compound, space group, theory, remark, result
monoclinic Pt2Cu5Au2, "C2/m, #12", r²SCAN, -, Fermi-level density of states g(E_F) in the presence of SOC 0.29 per eV per atom
rhombohedral Y3VO6, "R-3, #148", r2SCAN+U shifted to the HSE06 gap, -, refractive index in the long-wavelength limit 1.92; ε_inf 3.70; refractive index at a wavelength of 589 nm 1.96; long-wavelength refractive-index anisotropy 0.022; birefringence value (Δn) at λ = 589 nm 0.023; ν_d 39
CaLa6Mg, C2/m, r²SCAN, -, NN La–La separation 3.57 angstrom; nearest-neighbour bond length d(La–Mg) 3.62 angstrom; nearest-neighbour bond length d(Ca–La) 3.75 angstrom
trigonal Ca3ZnGe5O14, "P321, #150", r²SCAN, -, formation energy from the elements -2.26 eV per atom
rhombohedral Ca8LaPt6, "R-3, #148", r²SCAN, -, calcium 3d density of states at the Fermi energy per eV per calcium atom 0.24; lanthanum 5d density of states at the Fermi energy per eV per lanthanum atom 0.40; lanthanum 4f density of states at the Fermi energy per eV per lanthanum atom 0.074; platinum 5d density of states at the Fermi energy per eV per platinum atom 0.069
tetragonal ScFePt2, "P4/mmm, #123", r²SCAN, -, logarithmic volume derivative of the magnetic moment 0.60; bulk modulus 175 GPa
rhombohedral RhCu, "R-3m, #166", r²SCAN, -, interband imaginary permittivity ε″ at 0.5 eV 101; interband imaginary permittivity ε″ at 0.75 eV 60; interband imaginary permittivity ε″ at 1 eV 48; interband imaginary permittivity ε″ at 1.25 eV 34; interband imaginary permittivity ε″ at 1.5 eV 27; interband imaginary permittivity ε″ at 2 eV 16
CdTe, R-3m, r2SCAN+rVV10 shifted to the HSE06 gap, -, theoretical optical absorption onset relative to E_g 0.58 eV; direct absorption edge (α = 10 μm⁻¹) 2.50 eV; coefficient of direct absorption for 589 nm light 0.36 per μm; η_max of an ideal 0.5 μm thick solar cell (direct transitions only) 13.7 %
Sr2Pd2Al, Fdd2, r²SCAN, -, density of states at the Fermi level 0.54 per eV per atom
orthorhombic Ba5Pt2In, "Immm, #71", r²SCAN, -, average QTAIM atomic volume of Ba 33.7 Å3; average QTAIM atomic volume of Pt 41.3 Å3; average QTAIM atomic volume of In 63.6 Å3
hexagonal Y2Si, "P-62m, #189", r²SCAN, "metallic, and in good metals electrons carry most of the heat", B/G 1.55; longitudinal sound velocity 5.40 km s⁻¹; transverse wave speed c_T 3.18 km s⁻¹; v_m 3.53 km s⁻¹; Debye temperature 357 K; lower limit of lattice thermal conductivity 0.76 W/m-K
cubic Zr6GaSn, "Pm-3, #200", r²SCAN, -, zirconium 4d density of states at the Fermi energy per eV per zirconium atom 0.99; gallium 4s density of states at the Fermi energy per eV per gallium atom 0.032; gallium 4p density of states at the Fermi energy per eV per gallium atom 0.23; tin 5s density of states at the Fermi energy per eV per tin atom 0.036; tin 5p density of states at the Fermi energy per eV per tin atom 0.29
CaZn4Ga3, P4/mmm, r²SCAN, -, formation energy from the elements -0.25 eV per atom
tetragonal ZrFe5Si3, "P4/mmm, #123", r²SCAN, -, formation energy from the elements -0.40 eV per atom
Ba2Pt4Ga3Ge, P-4m2, r²SCAN, -, number of electrons in occupied 4p states per Ga atom 2.2; band center ε_4p − E_F of occupied Ga states -3.26 eV; number of electrons in occupied 4s states per Ge atom 1.5; band center ε_4s − E_F of occupied Ge states -8.46 eV; number of electrons in occupied 4p states per Ge atom 2.9; band center ε_4p − E_F of occupied Ge states -3.23 eV
monoclinic Au2ZrTe3, "C2/m, #12", r2SCAN+rVV10, -, hole mass along the b-axis 0.24 m0; m*_h (26° off [101]) 0.66 m0; m*_h (24° off [10−1]) 2.6 m0